Simulation summary

| Compound | Space group | Case | Method | Remark | Result |
|---|---|---|---|---|---|
| SiC (silicon carbide) | No. 216 | Si-site P impurity at the Lomer edge dislocation with C core, Burgers vector 1/2⟨110⟩, line along ⟨110⟩, glide plane (001), core structure: 5/7 ring, one defect per 12.3 Å of line | DFT (r2SCAN) | this method missed its lab check in Si; the crystal between the cell's cores is strongly sheared | dislocation binding energy for a Fermi level 0.34 eV above the valence band maximum, positive if attractive 0.65 eV; dislocation binding energy for a Fermi level 1.66 eV above the valence band maximum, positive if attractive 0.65 eV |
| W | Im-3m | V on W's site at the 1/2⟨111⟩ 71° mixed dislocation, Burgers vector 1/2⟨111⟩, line along ⟨111⟩, glide plane (110), one defect per 8.2 Å of line | DFT-PBEsol | the same calculation in r2SCAN missed its lab check | defect–dislocation interaction energy, with attraction counted as positive 0.43 eV |
| Si (silicon) | No. 227 | Cr substituting for Si at an undissociated screw dislocation, Burgers vector 1/2⟨110⟩, line along ⟨110⟩, core structure: glide set, reconstructed with a double period, one defect per 15.4 Å of line | HSE06 on r2SCAN geometries | the same calculation in r2SCAN missed its lab check | dislocation binding energy for a Fermi level 0.22 eV above the valence band maximum, positive if attractive 0.95 eV; dislocation binding energy for a Fermi level 0.95 eV above the valence band maximum, positive if attractive 1.50 eV |
| InP (indium(III) phosphide) | No. 216 | germanium on the phosphorus sublattice at the In-core 90° Shockley partial dislocation, Burgers vector 1/6⟨112⟩, line along ⟨110⟩, glide plane (111), core structure: glide set, with the double-period reconstruction, one defect per 16.7 Å of line | dielectric-dependent r2SCAN hybrid on r2SCAN geometries | the same calculation in r2SCAN missed its lab check in Si; includes the potential of a charged line, which depends on the cell | defect–dislocation binding energy (>0 attractive), Fermi level 64% up the band gap, core charge +1, bulk charge -1 0.63 eV |
| Ge (germanium) | No. 227 | Co substituting for Ge at an undissociated screw dislocation, Burgers vector 1/2⟨110⟩, line along ⟨110⟩, core structure: glide set, reconstructed with a double period, one defect per 16.1 Å of line | HSE06 on r2SCAN geometries | the same calculation in r2SCAN missed its lab check in Si; an electronic state is unsure | Eb to the dislocation (q = 0, Eb > 0 attractive) 0.99 eV; Eb to the dislocation (q = -1, Eb > 0 attractive) 0.90 eV |
| GaAs | F-43m | Cd on Ga's site at the As core of the 30° Shockley partial, Burgers vector 1/6⟨112⟩, line along ⟨110⟩, glide plane (111), core structure: glide set, with its core atoms paired along the line, one defect per 16.0 Å of line | DFT (r2SCAN) | this method missed its lab check in Si; includes the potential of a charged line, which depends on the cell | dislocation binding energy for a Fermi level 0.1 eV above the valence band maximum, positive if attractive 0.55 eV; dislocation binding energy for a Fermi level 0.65 eV above the valence band maximum, positive if attractive 0.55 eV |
| BAs (boron arsenide) | No. 216 | interstitial lithium at the 30° Shockley partial with an arsenic core, Burgers vector 1/6⟨112⟩, line along ⟨110⟩, glide plane (111), core structure: glide set, with its core atoms paired along the line, one defect per 13.5 Å of line | DFT (r2SCAN) | this method missed its lab check in Si; the core shifts or is rebuilt, so it depends on the defects' spacing; the clean dislocation would itself be charged; includes the potential of a charged line, which depends on the cell | binding energy to the dislocation (positive = attractive) for a mid-gap Fermi level, charge state -1 at the core and +1 in the bulk 1.13 eV |
| Ag | Fm-3m | interstitial H at the 1/2⟨110⟩ edge dislocation, Burgers vector 1/2⟨110⟩, line along ⟨112⟩, glide plane (111), one defect per 9.9 Å of line | r2SCAN on PBEsol geometries | this method missed its lab check | defect–dislocation interaction energy, with attraction counted as positive 0.10 eV |
| Al | Fm-3m | Nb on Al's site at the 1/2⟨110⟩ edge dislocation, Burgers vector 1/2⟨110⟩, line along ⟨112⟩, glide plane (111), one defect per 9.8 Å of line | r2SCAN on PBEsol geometries | this method missed its lab check; only the best place tried, as it's hardly bound or is repelled | defect–dislocation interaction energy, with attraction counted as positive -0.03 eV |
| Nb (niobium metal) | No. 229 | 1/2⟨111⟩ screw dislocation with an C interstitial, slip vector 1/2⟨111⟩, line sense along ⟨111⟩, one defect per 8.5 Å of dislocation length | DFT-PBEsol | the same calculation in r2SCAN missed its lab check in other metals | defect–dislocation interaction energy, with attraction counted as positive 0.20 eV |
| Zr | P63/mmc | Zn on Zr's site at the prismatic ⟨a⟩ edge dislocation, Burgers vector 1/3⟨11-20⟩, line along [0001], glide plane (1-100), one defect per 10.2 Å of line | RPBE on PBEsol geometries | the same calculation in r2SCAN missed its lab check in other metals | defect–dislocation interaction energy, with attraction counted as positive 0.62 eV |
| AlAs (aluminum arsenide) | No. 216 | Al-site B at a perfect 60° dislocation with Al core, Burgers vector 1/2⟨110⟩, line along ⟨110⟩, glide plane (111), core structure: glide set, with a 5/7 ring and a single period, one defect per 16.1 Å of line | dielectric-dependent r2SCAN hybrid on r2SCAN geometries | the same calculation in r2SCAN missed its lab check in Si | Eb to the dislocation (q = 0, Eb > 0 attractive) 1.07 eV |
| GaSb (gallium antimonide) | No. 216 | zinc on the gallium sublattice at the Sb-core 30° Shockley partial dislocation, Burgers vector 1/6⟨112⟩, line along ⟨110⟩, glide plane (111), core structure: glide set, with its core atoms paired along the line, one defect per 17.3 Å of line | dielectric-dependent r2SCAN hybrid on r2SCAN geometries | the same calculation in r2SCAN missed its lab check in Si; includes the potential of a charged line, which depends on the cell; an electronic state is unsure | Eb to the dislocation (q = -1, Eb > 0 attractive) 0.28 eV |
| GaP (gallium(III) phosphide) | No. 216 | sulfur on the phosphorus sublattice at the P-core 30° Shockley partial dislocation, Burgers vector 1/6⟨112⟩, line along ⟨110⟩, glide plane (111), core structure: glide set, with its core atoms paired along the line, one defect per 15.4 Å of line | DFT (r2SCAN) | this method missed its lab check in Si; includes the potential of a charged line, which depends on the cell | dislocation binding energy for a Fermi level 0.29 eV above the valence band maximum, positive if attractive -0.02 eV; dislocation binding energy for a Fermi level 1 eV above the valence band maximum, positive if attractive 1.33 eV |
| Au (gold) | No. 225 | Au-site Zr impurity at the edge dislocation (b = 1/2⟨110⟩), b = 1/2⟨110⟩, line direction ⟨112⟩, slip plane (111), defect spacing of 10.0 Å along the line | r2SCAN on PBEsol geometries | this method missed its lab check in other metals | defect–dislocation interaction energy, with attraction counted as positive 0.09 eV |
| GaN (gallium(III) nitride) | No. 186 | substitutional P on the N site at a pure-edge threading dislocation (b = a), Burgers vector 1/3⟨11-20⟩, line along [0001], glide plane (1-100), core structure: 8 ring, one defect per 10.4 Å of line | DFT (r2SCAN) | this method missed its lab check in Si; the clean core has a lower form, which was corrected for; the core shifts or is rebuilt, so it depends on the defects' spacing | Eb to the dislocation (q = 0, Eb > 0 attractive) 3.14 eV; Eb to the dislocation (q = +1, Eb > 0 attractive) 3.73 eV |
| AlN (aluminum nitride) | No. 186 | Be interstitial at the (a+c)-type threading dislocation of mixed character, b = 1/3⟨11-23⟩, line direction [0001], slip plane (1-100), lowest-energy core found, one defect every 10.0 Å along the line | HSE06 on r2SCAN geometries | the same calculation in r2SCAN missed its lab check in Si; the core shifts or is rebuilt, so it depends on the defects' spacing; may not be converged with the cell's size | binding energy to the dislocation (positive = attractive) for a mid-gap Fermi level, charge state 0 at the core and +2 in the bulk 4.10 eV; Eb to the dislocation (q = +2, Eb > 0 attractive) 3.47 eV; Eb to the dislocation (q = 0, Eb > 0 attractive) 6.51 eV |
| CdTe (cadmium telluride) | No. 216 | interstitial silver at the 30° Shockley partial with an cadmium core, Burgers vector 1/6⟨112⟩, line along ⟨110⟩, glide plane (111), core structure: glide set, unreconstructed, one defect per 18.5 Å of line | HSE06 on r2SCAN geometries | the same calculation in r2SCAN missed its lab check in Si; includes the potential of a charged line, which depends on the cell | dislocation binding energy for a Fermi level 0.38 eV above the valence band maximum, positive if attractive -0.18 eV; dislocation binding energy for a Fermi level 1.46 eV above the valence band maximum, positive if attractive 0.62 eV |
| Ta (tantalum metal) | No. 229 | S_i at the pure edge dislocation, b = (1/2)⟨111⟩,, b = 1/2⟨111⟩, line direction ⟨112⟩, slip plane (110), defect spacing of 8.0 Å along the line | RPBE on PBEsol geometries | the same calculation in r2SCAN missed its lab check | defect–dislocation interaction energy, with attraction counted as positive 1.37 eV |